DFT results

formula; space group; case; method; remark; result
c-Si; -; Nb_i defect, total magnetic moment 2 μB for q = +1 and 1 μB for q = 0; HISS; such values missed their lab check; "energy released on relaxing charge state +1 from the equilibrium geometry of charge state 0 to its own 0.09 eV; Huang–Rhys factor S for relaxation in charge state +1 from the geometry of charge state 0 3.6; effective phonon energy at charge +1, +1/0 configuration coordinate 25 meV; energy released on relaxing charge state 0 from the equilibrium geometry of charge state +1 to its own 0.09 eV; Huang–Rhys factor S for relaxation in charge state 0 from the geometry of charge state +1 3.4; effective phonon energy at charge 0, +1/0 configuration coordinate 26 meV"
4H-SiC; -; H_i defect, total magnetic moment 0 μB for q = +1 and 1 μB for q = 0; HISS; "one charge is never the lowest (negative U); such values missed their lab check"; energy released on relaxing charge state +1 from the equilibrium geometry of charge state 0 to its own 2.93 eV
alpha-GaN; -; Ge_N defect, total magnetic moment 0 μB for q = +5 and 1 μB for q = +4, metastable configuration at q = +4; r2SCAN; "it has rearranged away from the named sites; the same atoms are lower as another defect; one charge is never the lowest (negative U); an unsure charge correction; such values missed their lab check"; "energy released on relaxing charge state +5 from the equilibrium geometry of charge state +4 to its own 1.11 eV; Huang–Rhys factor S for relaxation in charge state +5 from the geometry of charge state +4 41; effective phonon energy at charge +5, +5/+4 configuration coordinate 24 meV; effective phonon energy at charge +4, +5/+4 configuration coordinate 25 meV"
β-Si3N4; -; Ir_i defect, total magnetic moment 0 μB for q = +3 and 1 μB for q = +2; DD-r2SCAN; such values missed their lab check; "energy released on relaxing charge state +3 from the equilibrium geometry of charge state +2 to its own 1.19 eV; Huang–Rhys factor S for relaxation in charge state +3 from the geometry of charge state +2 19; effective phonon energy at charge +3, +3/+2 configuration coordinate 55 meV; energy released on relaxing charge state +2 from the equilibrium geometry of charge state +3 to its own 1.19 eV; Huang–Rhys factor S for relaxation in charge state +2 from the geometry of charge state +3 22; effective phonon energy at charge +2, +3/+2 configuration coordinate 48 meV"
m-HfO2; -; In_Hf-V_O associate, on O bonded to 3 Hf at 2.08 Å on average, magnetization 0 μB per cell at charge -1 and 1 μB per cell at charge -2; r2SCAN; "one charge would lose its carrier to a band; such values missed their lab check"; "energy released on relaxing charge state -1 from the equilibrium geometry of charge state -2 to its own 0.84 eV; Huang–Rhys factor S for relaxation in charge state -1 from the geometry of charge state -2 22; effective phonon energy at charge -1, -1/-2 configuration coordinate 30 meV; effective phonon energy at charge -2, -1/-2 configuration coordinate 28 meV"
InGaZnO4; P2/m, #10; V_O-V_O associate, cation-ordered structure, O site coordinated by 3 In + 1 Zn (mean distance 2.12 Å) and O site coordinated by 3 In + 1 Zn (mean distance 2.12 Å), total magnetic moment 1 μB for q = +1 and 0 μB for q = 0, metastable configuration at q = 0; DD-r2SCAN; "one charge is never the lowest (negative U); such values missed their lab check"; "energy released on relaxing charge state +1 from the equilibrium geometry of charge state 0 to its own 1.21 eV; Huang–Rhys factor S for relaxation in charge state +1 from the geometry of charge state 0 69; effective phonon energy at charge +1, +1/0 configuration coordinate 15 meV; energy released on relaxing charge state 0 from the equilibrium geometry of charge state +1 to its own 0.84 eV; Huang–Rhys factor S for relaxation in charge state 0 from the geometry of charge state +1 47; effective phonon energy at charge 0, +1/0 configuration coordinate 13 meV"
alpha-quartz SiO2; P3221; C on O's site, net spin 0 μB at charge +2 and 1 μB at charge +1; HISS; "one charge is never the lowest (negative U); such values missed their lab check"; "energy released on relaxing charge state +2 from the equilibrium geometry of charge state +1 to its own 1.63 eV; Huang–Rhys factor S for relaxation in charge state +2 from the geometry of charge state +1 24; effective phonon energy at charge +2, +2/+1 configuration coordinate 62 meV; energy released on relaxing charge state +1 from the equilibrium geometry of charge state +2 to its own 1.64 eV; Huang–Rhys factor S for relaxation in charge state +1 from the geometry of charge state +2 23; effective phonon energy at charge +1, +2/+1 configuration coordinate 63 meV"
corundum (Al2O3); -; Os_Al defect, total magnetic moment 3 μB for q = +2 and 2 μB for q = +1; HISS; such values missed their lab check; "energy released on relaxing charge state +2 from the equilibrium geometry of charge state +1 to its own 1.12 eV; Huang–Rhys factor S for relaxation in charge state +2 from the geometry of charge state +1 13; effective phonon energy at charge +2, +2/+1 configuration coordinate 80 meV; energy released on relaxing charge state +1 from the equilibrium geometry of charge state +2 to its own 1.13 eV; Huang–Rhys factor S for relaxation in charge state +1 from the geometry of charge state +2 13; effective phonon energy at charge +1, +2/+1 configuration coordinate 80 meV"
diamond-cubic Ge; Fd-3m, #227; Ir_Ge defect, total magnetic moment 1 μB for q = 0 and 0 μB for q = -1; HISS; "the spin is unsure; such values missed their lab check"; "energy released on relaxing charge state 0 from the equilibrium geometry of charge state -1 to its own 0.21 eV; Huang–Rhys factor S for relaxation in charge state 0 from the geometry of charge state -1 16; effective phonon energy at charge 0, 0/-1 configuration coordinate 13 meV; energy released on relaxing charge state -1 from the equilibrium geometry of charge state 0 to its own 0.19 eV; Huang–Rhys factor S for relaxation in charge state -1 from the geometry of charge state 0 17; effective phonon energy at charge -1, 0/-1 configuration coordinate 11 meV"